Calculated properties

Sc2Ge2S5 [P-3m1], 2D sheet, 1-layer slab by rev-vdW-DF2 => formation energy -1.24 eV atom⁻¹